Computed values

formula, symmetry, case, functional, result
C10H8N2S2, "P21/c, monoclinic", at a pressure of 3 GPa, GW (G0W0 from r²SCAN), calculated electronic band gap 4.26 eV
Al3Y2Si2, "C2/m, monoclinic", -, HSE06, density of electronic states g(E) within roughly 0.2 eV on either side of the Fermi level 0.257 states/eV per atom; polycrystalline shear modulus in the Voigt-Reuss-Hill approximation 73.53 GPa; Hill-averaged Young's modulus 173.9 GPa; Hill-averaged Poisson ratio 0.183; polycrystalline P-wave velocity 6.940 km/s; transverse wave speed cT in a polycrystalline solid 4.324 km/s